Calculated properties

Task: estimate the r²SCAN+U+rVV10 result for Cu2TiO4 (P-1).
Answer: magnetic moment 0.00 μ_B/atom

Task: estimate the r²SCAN result for SrLa3SbSe4 (P4/mmm).
Answer: magnetic moment 0.00 μ_B/atom